Simulation summary

According to HSE, interstitial Mg (Mg_{i}) in diamond cubic elemental silicon (charge +1, spin 1/2, about Td symmetry, nucleus: Si with 4 Si at 2.35 to 2.36 Å, 9.74 Å from the atom with the most spin, mean of 12 alike) (remark: probably depends on the cell's size; sensitive to the k-mesh; the isotropic part lacks core polarization) has an isotropic ²⁹Si hyperfine coupling a of -3.93 MHz and an axial ²⁹Si hyperfine coupling b (A∥ = a + 2b) of -0.26 MHz.
According to r²SCAN on HSE06 geometries, the Ga–Cl complex (Ga_{Si}–Cl_{C}) in 4H-carborundum (4H polytype, charge +1, spin 1/2, on the hexagonal site of C and the hexagonal site of Si, about Cs symmetry, nucleus: Si with 4 C at 1.88 to 1.90 Å and 1 Si at 2.63 Å, 2.63 Å from the atom with the most spin, mean of 2 alike) (remark: the isotropic part lacks core polarization) has an isotropic ²⁹Si hyperfine coupling a of -24.8 MHz and an axial ²⁹Si hyperfine coupling b (A∥ = a + 2b) of -0.95 MHz.